First-principles data

compound, symmetry, system, theory, DOS within ~0.4 eV of E_F [states/eV per atom]
rhombohedral Ru2Co3Si10, R-3m, at 2.5 GPa, DFT-r2SCAN, 0.361